Calculations on MgSc2S4 (Fd-3m) with PBE yield an average electron effective mass of 0.53 m0.